Calculated properties

| Formula | System | Functional | Remark | Quadrupole coupling C_Q of ⁷¹Ga [MHz] |
|---|---|---|---|---|
| amorphous InGaZnO4 | Ga atom (bonded to 4 O; 3.16 Å from the defect) at an O vacancy (charge +2; the missing O was bonded to 2 In and 2 Zn; nearest metals Zn at 2.1 Å, In at 2.3 Å, In at 2.4 Å, Zn at 2.6 Å and Ga at 3.2 Å) | HSE06 on r²SCAN geometries | such values missed their lab check; a learned potential made the glass | 27.9 |